DFT results

When the recoil ejection of SiF3 from the surface of initially clean Si(100)-p(2×2) (asymmetric dimers) with 13.5 F/nm² added (individual trajectory after a 4.865 eV surface-normal kick toward the vacuum on SiF3 as a whole, linked to the slab by 1 Si–Si bond, its Si located 1.24 Å below the uppermost atom, 1.18 nm² cell at 0 K) is calculated with r²SCAN molecular dynamics, the pull-back force on SiF3 at 264.44 fs is -0.03 eV/Å.